SrCaGe$_2$Se$_4$ in P2/m, No. 10, ε$_{biax}$ = -2.4% in the (001) plane; PET-OMat-S (machine-learned potential); energy relative to the unstrained structure 7.841 meV/atom; mean in-plane normal stress in the tension-positive convention -2.075 GPa
CdZn$_2$HgSeTe$_3$ in Cm, No. 8, ε$_{biax}$ = +1% in the (001) plane; r²SCAN; energy relative to the unstrained structure 0.961 meV/atom; mean in-plane normal stress in the tension-positive convention 0.505 GPa
A-type yttrium oxide in P$\bar{3}$m1, No. 164, [0001]–[11$\bar{2}$0] shear strain: +1.8%; MACE-MPA-0+D3(BJ) (machine-learned potential); energy relative to the unstrained structure 1.211 meV/atom; tangential stress 1.586 GPa
Ba$_2$NF in R$\bar{3}$m, No. 166, ε$_{biax}$ = +0.8% in the (0001) plane; r²SCAN; energy relative to the unstrained structure 0.860 meV/atom; mean in-plane normal stress in the tension-positive convention 0.749 GPa
LaLuCu$_2$O$_2$Se$_2$ in P4mm, No. 99, ε$_{biax}$ = +2% in the (100) plane, all other strains zero; PBEsol; energy relative to the unstrained structure 8.040 meV/atom; mean in-plane normal stress in the tension-positive convention 3.757 GPa
rhombohedral Ba$_2$BiSbO$_6$, ε$_{biax}$ = -1% in the (0001) plane; PBEsol+D3(BJ); energy relative to the unstrained structure 2.197 meV/atom; mean in-plane normal stress in the tension-positive convention -2.291 GPa
ZrTiPt$_2$Si$_2$ in P$\bar{4}$m2, No. 115, ε$_{biax}$ = -1.6% in the (100) plane; MACE-MPA-0+D3(BJ) (machine-learned potential); energy relative to the unstrained structure 8.204 meV/atom; mean in-plane normal stress in the tension-positive convention -4.767 GPa
Hg$_2$Mg$_2$Se$_3$Te in P$\bar{4}$m2, No. 115, ε$_{biax}$ = +0.8% in the (100) plane; PBEsol; energy relative to the unstrained structure 0.765 meV/atom; mean in-plane normal stress in the tension-positive convention 0.546 GPa
Ni$_5$Al$_3$ in Cmmm, No. 65, ε$_{biax}$ = +3% in the (010) plane, all other strains zero; CHGNet 0.3.0 (machine-learned potential) (remark: doubtful: it relaxed to a cell whose proportions differ from the given one's by over 8%); energy relative to the unstrained structure 23.52 meV/atom; mean in-plane normal stress in the tension-positive convention 10.09 GPa
antiperovskite Ca$_3$SnO, ε$_{biax}$ = +1.5% in the (111) plane, all other strains zero; rSCAN; energy relative to the unstrained structure 4.849 meV/atom; mean in-plane normal stress in the tension-positive convention 2.111 GPa
α′-Ag$_3$In in Pm$\bar{3}$m, No. 221, [001]–[110] shear strain: +3.38%; HISS (remark: doubtful); energy relative to the unstrained structure 3.697 meV/atom
AlBN$_2$ in Pm, No. 6, ε$_{biax}$ = +3.6% in the (100) plane, all other strains zero; rev-vdW-DF2; energy relative to the unstrained structure 38.67 meV/atom; mean in-plane normal stress in the tension-positive convention 17.18 GPa
La$_2$SeF$_2$Cl$_2$ in R$\bar{3}$m, No. 166, uniaxial [1$\bar{1}$00] strain of +2.4%, laterally clamped; rVV10; energy relative to the unstrained structure 4.878 meV/atom; uniaxial stress (+ tensile, − compressive) 2.751 GPa
stannite copper zinc germanium selenide, ε$_{biax}$ = +2% in the (001) plane; SOGGA; energy relative to the unstrained structure 3.759 meV/atom; mean in-plane normal stress in the tension-positive convention 1.437 GPa
CaN$_2$Cl$_2$ in C2/m, No. 12, ε$_{biax}$ = +0.8% in the (001) plane; r²SCAN+D3(BJ); energy relative to the unstrained structure 0.425 meV/atom; mean in-plane normal stress in the tension-positive convention 0.295 GPa
TaRu$_3$Ge$_2$ in P4/mmm, No. 123, uniaxial [001] strain of +1.6%, laterally clamped; PBEsol (remark: doubtful); energy relative to the unstrained structure 4.188 meV/atom